[DFT (LDA)] Cu4 Mg1 Nb1 (F-43m): density of states N(E) averaged over approximately E_F ± 0.2 eV = 0.831 states/eV per atom